Calculated properties

formula & symmetry & system & theory & remark & result \\
\hline
MgO & Fm-3m & Na on Mg's site next to a vacancy of Mg, charge -1, spin 1, about C2v symmetry, nucleus: Mg with 6 O at 2.02 to 2.16 Å, 2.02 Å from the atom with the most spin, mean of 2 alike & DD-PBE0 on HSE06 geometries & - & C_Q(²⁵Mg) 2.83 MHz; integrated spin magnetization in the atom's Voronoi volume -0.005 electrons \\
In-Zn-O in the amorphous phase (In:Zn at. ratio 5:1) & - & O atom (bonded to 2 In and 1 Zn; to 3 In without the defect; 1.69 Å from the defect) at interstitial H (charge -1; as a hydroxyl; nearest metals Zn at 2.2 Å, In at 2.3 Å, In at 2.6 Å, In at 2.8 Å and In at 3.4 Å) & HSE06 on r2SCAN geometries & such values missed their lab check; a learned potential made the glass; it may ionize in a larger cell; metals trap two of the electrons, and in HSE06 such forms are almost never as stable as charge +1 & ¹⁷O NMR quadrupolar coupling parameter C_Q 4.27 MHz \\
AlClI3 adsorbed on Al/Cu-terminated η2-CuAl(001) (axes b < c < a) & - & - & optB88-vdW//rev-vdW-DF2 & the same calculation in rev-vdW-DF2 missed its lab check & energy of formation from Al(s), HCl(g), HI(g) and H₂(g) -7.38 eV \\
In-Zn-O in the amorphous phase (In:Zn at. ratio 1:1) & - & O atom (bonded to 3 In; to 4 In without the defect; 2.16 Å from the defect) at an O vacancy holding one H (charge +1; as H on metal; the missing O was bonded to 3 In; nearest metals In at 1.9 Å, In at 2.3 Å, In at 2.6 Å, Zn at 3.3 Å and Zn at 3.3 Å) & DFT-r2SCAN & such values missed their lab check; a learned potential made the glass; includes a lasting rearrangement of the glass & ¹⁷O NMR quadrupolar coupling parameter C_Q 6.15 MHz; η (EFG) 0.62 \\
SiH₃CH₃ on NbSi₂(101̄2) with Si termination and an Cl precoverage of 9.1 per nm² & - & slab area 1.53 × 10⁻¹⁴ cm² per cell & RPBE//rev-vdW-DF2 & the same calculation in rev-vdW-DF2 missed its lab check on clean surfaces; the surface itself rearranges; an adsorbed state may be short-lived; the layer has a lower arrangement that the search missed; the search may have missed a lower arrangement of the layer; may include a further rebuilding of the surface; it binds differently on the clean surface & coverage-induced change in adsorption energy from the clean surface (positive if weaker) 0.26 eV \\
(0001)-oriented wurtzite-phase ZnO, surface-hydroxylated to 5.6 bridging OH groups/nm² & - & O atom (in C3H10NOSn; bonded to H and Sn, and to Zn of the surface) of the adsorbed product of the step O-SnMe(NMe2)2* + H2O → O-SnMe(NMe2)(OH)* + HNMe2 (earlier: SnMe(NMe2)3 binds at O-H and loses NMe2 as HNMe2), θ = 0.92 nm⁻² & r2SCAN ΔSCF on r2SCAN+rVV10 geometries & not checked against measurements; the slab has an unscreened polarization field; the product may have lower forms & E_B(O 1s) − E_B(O 1s of O bonded to 2 H in gas-phase H₂O) -5.24 eV; O 1s XPS shift due to initial-state effects, relative to O with 2 bonded H neighbors in H₂O vapor -1.62 eV; final-state relaxation contribution to the O 1s chemical shift from oxygen bonded to 2 hydrogen atoms in the free H₂O molecule -3.62 eV \\
Ge & - & substitutional Cd (Cd(Ge)), at the measured lattice, charge 0, spin 1, about C3v symmetry, nucleus: Ge with 4 Ge at 2.45 Å, 6.12 Å from the atom with the most spin, mean of 6 alike & DFT-HSE06 & probably depends on the cell's size; sensitive to the k-mesh; the isotropic part lacks core polarization & isotropic component of the germanium-73 hyperfine tensor -0.14 MHz; ⁷³Ge dipolar hyperfine constant T (A∥ = a_iso + 2T) -0.61 MHz \\
NiSi & Pnma & Pt migration by the vacancy mechanism, starting from Pt on Si's site and a vacancy of Si, whose lowest pair has Pt moved to Ni's site, axes b < a < c & PBEsol on r2SCAN geometries & the same calculation in r2SCAN missed its lab check; may not be converged with the cell's size & activation energy of diffusion at a fixed vacancy concentration 1.06 eV \\
bare Pt(111) & - & ordered monolayer of the sulfonic acid C4H10O3S (R-SO3H → RSO3* + ½ H2, R = butyl), 4.28 molecules per nm², 2 per cell & rev-vdW-DF2 & this kind of calculation missed its lab check; includes a rearrangement of the surface & monolayer height, measured from the uncoated surface's highest atom to the molecules' highest atom with H omitted 6.8 Å \\
amorphous Ga₂O₃ & - & O atom (bonded to 3 Ga at 1.86 to 1.97 Å), non-defective cell, melt-quench realization 7 & r2SCAN with semicore states & such values missed their lab check; a learned potential made the glass & ¹⁷O NMR quadrupolar coupling parameter C_Q 6.45 MHz \\
amorphous Ga-Zn oxide (Ga:Zn = 5:1) & - & Ga atom (with a share of the trapped electrons; neighbours O at 1.85, 1.89 and 1.94 Å; nearest metal Ga at 2.42 Å; 1.59 Å from the defect) at an O vacancy holding one H (charge -1; as H on metal; the missing O was bonded to 2 Ga and 1 Zn; nearest metals Ga at 1.6 Å, Ga at 1.6 Å, Zn at 2.3 Å, Ga at 2.9 Å and Ga at 3.1 Å) & DFT-r2SCAN & such values missed their lab check; a learned potential made the glass; metals trap two of the electrons & ⁷¹Ga C_Q 21.0 MHz; η (EFG) 0.76 \\
3C-SiC & - & Ni replacing Si (Ni(Si)), 3C structure, Q = -1, electron spin 3/2, defect symmetry roughly Td (-43m) & DD-PBE0 on HSE06 geometries & - & total carbon spin population 1.18 electrons; total nickel spin population 1.60 electrons; total silicon spin population 0.23 electrons \\